First-principles data

rev-vdW-DF2 gives the band of the O-H stretch of hydrogen-bonded OH bonded to Si (the lower in wavenumber of 2 such; one mode per cell) at the reacting site after the step Hf-O-H* + InMe3 → Hf-O-InMe2* + CH4 (earlier: HfCl4 binds at O-H and loses Cl as HCl, then H2O replaces the grafted group's Cl with OH, releasing HCl (three times)) on α-cristobalite SiO2(101) with 4.9 single silanols per nm² (1.6 nm² cell) (remark: the product may have lower forms) a mean bond distance of the stretching bonds of 1.014 Å.
r2SCAN+rVV10 predicts that the band of the symmetric N-H stretch of NH2 bonded to Hf (the lower in wavenumber of 2 such; one mode per cell) at the reacting site after the step N-H* + N-Hf(NH2)3* → (N)2Hf(NH2)2* + NH3 (earlier: HfCl4 binds at N-H and loses Cl as HCl, then NH3 replaces the grafted group's Cl with NH2, releasing HCl (three times)) on β-Si3N4(0001) with 6.0 NH2 and 6.0 NH per nm² (1.5 nm² cell) (remark: the product may have lower forms) has a mean bond distance of the stretching bonds of 1.016 Å and a Cartesian interatomic force constant along the bond of 40.5 eV/Å².
GGA-PBEsol gives the band of the symmetric Mo-F stretch of F bonded to Mo (one mode per cell) at the reacting site after the step O-MoF5* + H2O → O-MoF4(OH)* + HF (earlier: MoF6 binds at O-H and loses F as HF) on hydroxylated monoclinic HfO<sub>2</sub>(-111) with terminal and bridging OH densities of 2.3 and 2.3 nm⁻² respectively (cell area 1.3 nm²) (remark: other bonds also changed, which the equation doesn't show; the product may have lower forms) a mean bond distance of the stretching bonds of 1.859 Å.
GGA-PBEsol gives the band of the symmetric Ru-N stretch of NH2 bonded to two Ru (one mode per cell) at the reacting site before the step NH2* → NH* + H* (earlier: NH2 is adsorbed alone) on bare Ru(0001) (1.0 nm² cell) a mean bond distance of the stretching bonds of 2.091 Å.